{"formula": "Sc2WBiO8", "sg": "Cmmm", "case": "N substituting for O (next to 2 Sc and 1 W), 1 in 16", "xc": "r²SCAN", "energy of substitution [eV]": 5.0}
{"formula": "InGa7Te3Se5", "sg": "P3m1, trigonal", "case": "S atom occupying a Se lattice site (site 3 of 5), 1 in 15", "xc": "rVV10", "energy of substitution [eV]": -0.2}